Simulation summary

## amorphous HfO2 surface at a coverage of 6.7 OH per nm², surface O atom (bonded to 2 H and Hf; donating an H bond to O; 1.0 Å below the adsorbate-free surface's top heavy atom) beside reacted HF (split into F (on Hf) and H (on O)), at a coverage of 0.84/nm²
r²SCAN on r²SCAN+rVV10 geometries results
remark: one small patch, and a learned potential made the glass; other products may be lower
Bader atomic charge q(O) in the electronic ground state: -1.28 e
O Bader charge (core-hole state, incl. hole charge): -0.96 e

## dried amorphous SiO2, with strained, exposed Si and 1.4 free OH per nm², O atom (bonded to C and Si, and to Si of the surface; O-C 1.43 Å, O-Si 1.85 Å, O-surface Si 1.87 Å) of intact adsorbed Si(nPr)(OMe)3, coverage 0.69 per nm²
r²SCAN on r²SCAN+rVV10 geometries results
remark: one small patch, and a learned potential made the glass; the surface is metastable, as it has a lower form
Bader atomic charge q(O) in the electronic ground state: -1.42 e
O Bader charge (core-hole state, incl. hole charge): -0.83 e
gain in QTAIM electron population of the adsorbate due to the core hole (exaggerates the charge transfer): 0.15

## HfZrO4 [Pc], C on O's site next to interstitial H, polar orthorhombic phase, Hf and Zr in alternate (001) planes, charge -1, on the O site with 2 Hf at 2.12 to 2.24 Å and 2 Zr at 2.15 to 2.26 Å
DFT-r2SCAN results
O Bader charge averaged over 2 atoms located 3.0 Å from the center of the defect: -1.33 e
O Bader charge (one atom, 3.1 Å from the defect center): -1.34 e
O Bader charge (one atom, 3.2 Å from the defect center): -1.35 e
Zr Bader charge (one atom, 3.5 Å from the defect center): 2.65 e
O Bader charge (one atom, 3.6 Å from the defect center): -1.33 e
O Bader charge (one atom, 4.8 Å from the defect center): -1.33 e

## pristine MgO(100), surface O atom (bonded to 4 Mg, and to Si of the adsorbate; 0.5 Å above the adsorbate-free surface's top heavy atom) beside intact adsorbed SiH2Cl2, at a coverage of 0.71/nm²
r²SCAN on r²SCAN+rVV10 geometries results
remark: a bond of the surface opens
Bader atomic charge q(O) in the electronic ground state: -1.69 e
O Bader charge (core-hole state, incl. hole charge): -0.98 e

## cubic In2O3, complex of W at the In position and interstitial O (W_In–O_i), q = +1, 6-fold coordinated In site, host In–O bond lengths 2.13–2.23 Å
DFT-r2SCAN results
O Bader charge (one atom, 4.0 Å from the defect center): -1.28 e

## β-Ga2O3, Si at the Ga position (Si_Ga), charge +1, on the Ga site with 4 O at 1.84 to 1.87 Å, atom: O with 1 Si at 1.65 Å and 2 Ga at 1.89 to 2.07 Å, 1.7 Å from the defect
DFT-r2SCAN results
ground-state q_Bader(O): -1.48 e
defect-induced change in the Bader charge on oxygen: -0.18 e

## bare monoclinic ZrO2(-111), O atom (in HO2; bonded to H and O, and to Zr of the surface) of reacted H2O2 (split into HO2 (on Zr) and H (on O)), coverage 0.75 per nm²
r²SCAN on r²SCAN+rVV10 geometries results
remark: other products may be lower
Bader atomic charge q(O) in the electronic ground state: -0.75 e

## tetragonal GeO2, As at the Ge position (As_Ge), net charge +1 e
DFT-r2SCAN results
O Bader charge averaged over 4 atoms located 1.8 Å from the center of the defect: -1.23 e
O Bader charge averaged over 2 atoms located 1.9 Å from the center of the defect: -1.24 e
Ge Bader charge averaged over 2 atoms located 2.9 Å from the center of the defect: 2.58 e
O Bader charge averaged over 4 atoms located 3.3 Å from the center of the defect: -1.29 e
O Bader charge averaged over 3 atoms located 3.4 Å from the center of the defect: -1.29 e

## H/Si(110) (1 ML, one H on each top Si), O atom (in C5H9O2; bonded to C, and to Si of the surface; accepting an H bond from O) of reacted acetylacetone (enol) (turned into C5H9O2 (with H from the slab, on Si)), at a coverage of 0.80/nm²
r²SCAN on r²SCAN+rVV10 geometries results
remark: other products may be lower
Bader atomic charge q(O) in the electronic ground state: -1.38 e
O Bader charge (core-hole state, incl. hole charge): -0.83 e
gain in QTAIM electron population of the adsorbate due to the core hole (exaggerates the charge transfer): 0.20

## rutile SnO2 [P42/mnm], Ni on Sn's site, charge 0, atom: O with 1 Ni at 1.93 Å and 2 Sn at 2.08 to 2.09 Å, 1.9 Å from the defect
DFT-r2SCAN results
ground-state q_Bader(O): -1.12 e
defect-induced change in the Bader charge on oxygen: 0.17 e

## α-Al2O3 [R-3c, rhombohedral], complex of C at the Al position and Ga at the Al position (C_Al–Ga_Al), charge +1, atom: O with 1 C at 1.30 Å and 1 Al at 2.00 Å, 1.3 Å from the defect
DFT-r2SCAN results
ground-state q_Bader(O): -1.37 e
defect-induced change in the Bader charge on oxygen: 0.31 e

## hydroxylated w-ZnO(0001) with a bridging OH coverage of 5.6 nm⁻², surface O atom (bonded to H and 2 Zn; accepting an H bond from O; 0.1 Å above the adsorbate-free surface's top heavy atom) beside reacted HF (split into F (on Zn) and H (on O)), at a coverage of 0.92/nm²
r²SCAN on r²SCAN+rVV10 geometries results
remark: the slab has an unscreened polarization field; other products may be lower
Bader atomic charge q(O) in the electronic ground state: -1.30 e
O Bader charge (core-hole state, incl. hole charge): -0.81 e